Calculated properties

We ran r2SCAN meta-GGA on a monoclinic HfO2(101) slab [P21/c] (baddeleyite structure, axes a < b < c, β = 100°, 16.8 Å slab, relaxed in the 1×1 cell, cut between atomic planes 1.10 Å apart, with O outermost on both sides, for the O atom 0.40 Å below the outermost atom) and found that its outward relaxation relative to the bulk-terminated position is 0.32 Å, its displacement parallel to the surface from the ideal bulk site is 0.28 Å, its net Bader charge is -1.27 e and its minimum O-Hf distance is 1.968 Å.